DFT results

When C7H13N3O3 [P-1, No. 2] is calculated with r2SCAN+rVV10, the shortest H–O bond length is 1.02 Å, the shortest H–N bond length is 1.04 Å, the shortest C–H bond length is 1.09 Å, the shortest C–O bond length is 1.26 Å and the shortest C–N bond length is 1.32 Å.